Formula  Space group  System  Method  d$_{NN}$(Ce–O) at q = +1 [angstrom]  Ce off-site displacement, q = +1 [angstrom]
alpha-Ga$_{2}$O$_{3}$  R-3c, #167  point defect Ce$_\text{Ga}$  r2SCAN meta-GGA  2.11  0.29